First-principles data

TaNb2Se6H3 (Cm)
functional: r²SCAN+rVV10
remark: doubtful: it includes the strain energy of another functional's geometry
ΔE$_{mix}$ vs. R3m TaSe$_2$H and R3m NbSe$_2$H: -0.667 meV atom⁻¹